DFT-PBEsol gives a neutral missing Zn atom (VZn) (site 3 of 4) in CdHgZn4S6 in P3m1, No. 156 (vs. pure elements, 36 atoms/cell) a defect formation energy of 3.9 eV.
DFT-r2SCAN predicts that a neutral Sr vacancy in SrCrNiP2 in I-4m2 (25-atom cell, from the pure elements) (remark: doubtful) has a defect formation energy of 1.2 eV.
DFT (LDA) predicts that a neutral missing Mn atom (VMn) (14-fold site) in TiMn12 in C2/m, No. 12 (Ti-rich environment, 26 atoms per supercell) (remark: doubtful: it includes the strain energy of another functional's geometry) has a defect formation energy of 3.1 eV.
MACE-MPA-0 (machine-learned potential) gives a neutral missing Ti atom (VTi) in Ag2CuTiS4 in I-42m, No. 121 (vs. pure elements, 40 atoms/cell) a defect formation energy of 6.3 eV.
TM gives the neutral O interstitial (O_i) in PtPd3Al3Ge in R3, No. 146 (vs. pure elements, 32 atoms/cell) (remark: doubtful: it includes the strain energy of another functional's geometry) a defect formation energy of -1.1 eV.
DFT-HSE06 predicts that a neutral Pt vacancy (6-fold site) in Sr3Pt7Au2 in C2/m (36-atom cell, from the pure elements) (remark: doubtful: it includes the strain energy of another functional's geometry) has a defect formation energy of 1.9 eV.
DFT-PBEsol predicts that a neutral missing vanadium atom (Va_V) in VWCr2 in Fm-3m, No. 225 (vs. pure elements, 32 atoms/cell) has a defect formation energy of 4.6 eV.
MACE-MPA-0 (machine-learned potential) gives a neutral Cs-on-K antisite in Cs2KInBr4 in P2/m (32-atom cell, from the pure elements) a defect formation energy of 0.0 eV.
DFT-r2SCAN predicts that a neutral missing Hf atom (VHf) in HfFe2Al in P4/mmm, No. 123 (vs. pure elements, 32 atoms/cell) (remark: doubtful: two programs disagree under PBEsol) has a defect formation energy of 2.1 eV.
DFT-PBEsol predicts that a neutral missing Os atom (VOs) in Sr2OsH6 in Fm-3m, No. 225 (vs. pure elements, 72 atoms/cell) has a defect formation energy of 6.4 eV.
AM05 gives a neutral In vacancy (site 8 of 8) in In8P3As2Sb3 in Cm (48-atom cell, from the pure elements) (remark: doubtful: it includes the strain energy of another functional's geometry) a defect formation energy of 3.1 eV.
DFT-HSE06 gives the neutral Zr self-interstitial (Zr_i) in ZrBi in P213, No. 198 (Zr-rich environment, 32 atoms per supercell) (remark: doubtful: it includes the strain energy of another functional's geometry) a defect formation energy of 4.2 eV.